Calculations on a H interstitial in β-silicon nitride (net spin 1 μB at charge 0 and 0 μB at charge -1, in a metastable form at charge 0) with HISS (remark: one charge is never the lowest (negative U); this method missed its lab check) yield a (0/-) CTL above the VBM of 2.39 eV and a (0/-) CTL below the CBM of 4.23 eV. Calculations on C on Al's site in α-Al2O3 (R-3c) (charge +3, spin 1, about C1 symmetry, nucleus: Al with 6 O at 1.83 to 1.99 Å, 1.88 Å from the atom with the most spin) with PBEsol on HSE06 geometries (remark: the isotropic part lacks core polarization) yield an isotropic component of the aluminum-27 hyperfine interaction of -9.86 MHz and a ²⁷Al dipolar hyperfine coupling b (A<sub>∥</sub> = a<sub>iso</sub> + 2b) of 0.43 MHz.